amorphous HfO2 with 6.7×10¹⁴ OH/cm², reaction C6H15OSi* + H* → C6H16OSi at a full inhibitor layer of butyl(dimethylamino)dimethylsilane (bound by SiMe2(nBu)(NMe2) + H* → SiC6H15* + C2H7N; 2.5 per nm²), 1.19 nm² supercell
functional: ωB97M-V//r2SCAN+rVV10
remark: r2SCAN+rVV10 missed its lab check on layers' densities and losses; one patch of a glass that a learned potential made
energy of reaction to the adsorbed products: 0.25 eV

gaseous WO(OMe)2, name: dimethoxooxotungsten
functional: ωB97M-V//ωB97X-D3(BJ)
W 5d AO contribution to the ionized MO (vertical ionization): 62 %
W 6s AO contribution to the ionized MO (vertical ionization): 33 %
RMS radius of the orbital vacated by vertical ionization: 1.5 Å

the reaction CCHC* → CHC* + C* on Ru(10-11)
functional: harmonic transition-state theory on rev-vdW-DF2
remark: this method missed its lab check on barriers
log10 k_fwd (s⁻¹) at 200 °C: 10.1
log10 k_fwd (s⁻¹) at 300 °C: 10.6
log10 k_fwd (s⁻¹) at 400 °C: 11.0
log10 of the backward rate constant in site⁻¹ s⁻¹ at 300 °C and unit coverages: 3.1

Ir(CH3)F5* → IrF5* + CH3* on Al/Ir-terminated IrAl(110)
functional: rev-vdW-DF2
remark: this method puts whole depositions too far uphill
energy of reaction with all species adsorbed separately: -1.27 eV

gas-phase ion-pair formation e⁻ + AlMe2(AsH3) → AlMe2⁻ + AsH3⁺ + e⁻
functional: B2GP-PLYP-D3(BJ)//ωB97X-D3(BJ)
remark: not checked against measurements
thermodynamic threshold (T = 0 K): 9.15 eV

the gas-phase abstraction Mo(N(CH3)2)4 + OH → Mo(CH3NCH2)(N(CH3)2)3 + H2O
functional: transition-state theory with Eckart tunneling on ωB97M-V//ωB97X-D3(BJ)
remark: not checked against measurements; in ωB97M-V at 300 °C it's limited by collisions, so only an upper bound; spin-contaminated; part of the path wasn't followed, so the barrier may be higher; overstated, as the saddle lies below the reactants
log10 per-collision reaction probability (HPL, 100 °C): 0.0
log10 per-collision reaction probability (HPL, 200 °C): 0.0
log10 per-collision reaction probability (HPL, 300 °C): 0.0
log10 per-collision reaction probability (HPL, 400 °C): 0.0

BH3* + F* → BH2* + HF* on Mo(111)
functional: RPBE//rev-vdW-DF2
remark: not checked against measurements
energy of reaction with all species adsorbed separately: 1.28 eV

Zn in the symmetric tilt Σ3(112)/[1-10] GB of fcc Cu, solute on a boundary-plane Cu site, areal density one per 0.63 nm²
functional: DFT (r2SCAN)
remark: this method missed its lab check
energy change on moving the solute from a substitutional site in bulk Cu to the segregation site: -0.03 eV

bare p(2×2) buckled-dimer (100) surface of silicon modified by adding 0.8 HF per square nanometer, recoil ejection of SiF from the surface, center-of-mass impulse on SiF along the outward normal, with its Si atom 1.49 Å below the highest atom and 3 Si-Si bonds to the substrate, cell area 1.18 nm², T = 0 K
functional: HSE06 on r2SCAN geometries
remark: the same calculation in r2SCAN missed its lab check on differences between elements' cohesive energies
ΔE for removal of neutral SiF to infinity (all atoms frozen): 6.38 eV

amorphous SiO2 with 4.1×10¹⁴ OH/cm², reaction OH* + toluidine → C7H8N* + H2O (toluidine = p-toluidine), 1.45 nm² supercell
functional: rev-vdW-DF2//r2SCAN+rVV10
remark: r2SCAN+rVV10 missed its lab check on barriers; one patch of a glass that a learned potential made; the slab has a lower form
activation barrier from the adsorbed state: 1.67 eV
ΔE_TS (vs. separated reactants): 0.57 eV

interstitial H in amorphous InGaZnO4 of low density (5.24 g/cm³), charge +1, as a hydroxyl whose O is bonded to Zn at 2.03 Å, Zn at 2.08 Å, Zn at 2.10 Å, with the next O 2.88 Å from H
functional: DFT (r2SCAN)
remark: a learned potential made the glass; this method's wavenumbers just missed their lab check
harmonic O–H bond-stretching wavenumber: 3746 cm^-1
d_O-H: 0.966 Å
net atomic charge of H from Bader analysis: 0.60 e

amorphous In-Ga-Zn oxide (In:Ga:Zn = 2:1:1), O atom (bonded to 3 In; 2.84 Å from the defect) at interstitial H (charge -1; as H on metal; nearest metals In at 1.9 Å, In at 2.0 Å, Ga at 3.2 Å, Ga at 3.3 Å and In at 3.3 Å)
functional: DFT (r2SCAN)
remark: not checked against measurements; a learned potential made the glass; usually not the lowest form at this charge; without the cell's charged background, about 0.2 eV higher per unit of positive charge; with the core hole its sign may differ
initial-state O 1s core-level shift (CLS) from the mean O binding energy in the defect-free film: -0.56 eV
initial-state chemical shift of the O 1s XPS binding energy from the same atom's defect-free value: -0.07 eV